Simulation summary

formula	symmetry	system	method	remark	result
C64O64PbRu15	C2/m	-	r2SCAN+rVV10	-	mean atomic volume 15.5 Å³ per atom
MgNiTb	Cmcm	(010) surface plane	r2SCAN	on (010), C next to Mg, H to Mg and Tb	adsorption energy ΔE_ads of CH4 dissociated into neighboring fragments, calculated with r2SCAN -0.15 eV